formula	space group	method	remark	energy of formation [eV per atom]
Ti4ZrSe10	P-3m1	DFT-PBE	doubtful: it includes the strain energy of another functional's geometry	-1.14